{"formula": "diffusion of the Ni self-interstitial along the (110) twin boundary in MnP-type NiSi", "xc": "r²SCAN", "remark": "not checked against measurements", "segregation energy from the same defect in bulk NiSi (negative if bound) [eV]": -0.12}